Calculated properties

EAM (force field) predicts that 4H hexagonal silver (0001) (12.1 Å thick film) has a surface formation energy of 0.62 J m-2. Measurements on Ag (Fm-3m) find a mean surface energy of 1.1 J/m² (solid-vapour, at the melting point). rev-vdW-DF2 gives NaCl-type lutetium nitride (110) (10.1 Å thick film) (remark: doubtful: it includes the strain energy of another functional's geometry) a surface formation energy of 2.80 J m-2. DFT (PBE) predicts that a silicon-on-aluminum substitution in ordered Ga$_{0.5}$Al$_{0.5}$N (I$\bar{4}$2d, #122) (1 out of 8) has a computed max. energy gap near E$_F$ of 2.650 eV and a computed occupied-unoccupied gap of 0.000 eV. DFT (PBEsol) gives the (100) face of Mn$_2$Sb (dimanganese antimonide) (P4/nmm, #129) (5.8 Å thick film) (remark: not the ground state) a workfunction of 4.21 eV. r2SCANh gives Mg2TiGeO6 (R3) a computed band-gap energy of 4.52 eV. SevenNet-0+D3(BJ) (machine-learned potential) gives Sb$_2$STe$_2$ (R3m, #160) a B$_0$ of 34 GPa. HSE06@PBE gives MgZn$_2$O$_3$ (010) (Imm2, #44) (14.7 Å thick film) an E$_{vac}$ − E$_{CBM}$ of 4.38 eV. DFT (PBEsol) predicts that a nanosheet of HfSn$_2$SSe$_5$ has an E$_{vac}$ − E$_{CBM}$ of 5.52 eV. PBE+D3 gives a neutral missing chlorine atom (6-fold site) in Suzuki-type Li$_6$MgCl$_8$ (Fm$\bar{3}$m, #225) (vs. pure elements, 30 atoms/cell) (remark: doubtful: it includes the strain energy of another functional's geometry) an E$_{form}$ of 4.84 eV. DFT (PBEsol) predicts that a neutral missing silicon atom in Ge$_5$Si (Cm, #8) (biaxial ε$_∥$ = +1% on (001), 30 atoms/cell) has a mean outward displacement of first-shell atoms from the defect site of -0.350 Å and a largest host-atom relaxation distance of 0.382 Å. PBE+D3(BJ) predicts that ordered Al$_{0.5}$In$_{0.5}$Te$_{0.25}$Se$_{0.375}$S$_{0.375}$ (P3m1, #156) has a theoretical density of 4.471 g/cm³, a mean nearest-neighbor separation of 2.558 Å, a lattice constant a of 3.888 Å, a length of lattice vector c of 32.78 Å, a mean nearest-neighbour (NN) distance of indium for a coordination number of 4 of 2.636 Å and a mean nearest-neighbour (NN) distance of aluminum for a coordination number of 4 of 2.543 Å. DFT (PBEsol) gives Ti$_3$Nb$_2$N$_5$ (001) (Immm, #71) (7.6 Å thick film) a workfunction of 3.52 eV. r2SCAN+SOC predicts that a neutral Zr-on-Hf antisite in HfZrC2 (R-3m) (28-atom cell) (remark: doubtful) has a N(E) within ~0.4 eV of E$_F$ of 0.120 states/eV per atom. revPBE+D3(BJ) gives a neutral selenium-on-tin antisite (site 1 of 2) in SnSSe (P3m1, #156) (vs. pure elements, 24 atoms/cell) an E$_{form}$ of 1.72 eV. DFT (r2SCAN) gives ordered Sn$_{0.25}$Si$_{0.75}$ (Fmm2, #42) a Hill-averaged shear modulus G$_H$ of 40.48 GPa, an E$_{Hill}$ of 102.2 GPa, a ν$_H$ of 0.262, a longitudinal wave speed c$_L$ in a polycrystal of 6.067 km s⁻¹, an aggregate shear-wave velocity V$_S$ of 3.446 km s⁻¹ and a Debye temperature from elastic constants of 391.6 K. DFT (PBE) predicts that ZrTiN$_2$O (010) (Cc, #9) (8.1 Å thick film) has an E$_{vac}$ − E$_{CBM}$ of 3.94 eV.